Simulation summary

| formula | space group | case | method | remark | result |
|---|---|---|---|---|---|
| AlGaCu2O4 | #58 | - | PET-OMAD-S (machine-learned potential) | - | polycrystalline shear modulus in the Voigt-Reuss-Hill approximation 64.88 GPa; Hill Young's modulus E_H 172.7 GPa; ν (Hill average) 0.331; polycrystalline P-wave velocity 6.695 km s⁻¹; polycrystalline transverse sound velocity 3.364 km s⁻¹; θ_D from elastic constants 514.2 K |
| RbF2 | I4/mmm | +1% uniaxial strain along [100] | r2SCAN | - | density of states within about 0.2 eV of the Fermi energy 1.402 states/eV per atom; average band velocity magnitude at E_F 1.193 10⁵ m/s; E_strained − E_unstrained 0.124 meV/atom; σ (uniaxial, tension positive) 0.271 GPa |
| fluorite-type CoSi2 | Fm-3m | +1% biaxial strain in the (110) plane | GFN1-xTB (tight binding) | - | E_strained − E_unstrained 1.742 meV/atom; avg. in-plane stress (+ = tension) 1.855 GPa |
| BaMn2As2O | P4/mmm | - | PBEsol | - | crystal density 6.515 g/cm3; ⟨d_NN⟩ 2.398 angstrom; average distance d_avg from Mn to the 2 nearest atoms 2.009 angstrom |
| Cu2Sb-type MnAlGe | P4/nmm | -1% biaxial strain in the (110) plane | HSE06 | doubtful | E_strained − E_unstrained 1.678 meV/atom; avg. in-plane stress (+ = tension) -1.654 GPa |
| PtZrSSe3 | #156 | biaxial ε_∥ = +0.75%, (0001) plane | SCAN+rVV10 | - | calculated lowest direct band-gap energy E_dir 0.891 eV |
| ZnCoRuTa | #216 | - | HSE06 | - | B_0 239 GPa |
| CdRh | #198 | keeping the RhSn lattice | r2SCAN | - | density of states within about 0.2 eV of the Fermi energy 0.922 states/eV per atom |
| Pd2AgGa | P4/mmm | - | PBEsol | without LO-TO splitting | highest Γ-point phonon frequency 223 1/cm |
| Ru2Ti | #227 | - | TPSS | doubtful: it includes the strain energy of another functional's geometry | heat of formation -0.1 eV per atom |
| LaLu2Y3Bi6 | C2/m | - | r2SCAN | - | density of states within about 0.4 eV of the Fermi energy 0.124 states/eV per atom; highest zone-center phonon frequency of the computed cell 161.6 1/cm; mixing energy relative to LaYBi2 and LuYBi2 in the R-3m structure 11.32 meV/atom |
| stannite-type ZnCu2SiTe4 | - | biaxial ε_∥ = +1.2%, (100) plane | r2SCAN | - | wavenumber of the lowest-lying optical phonon at the Brillouin zone centre (negative if imaginary) 57.73 1/cm |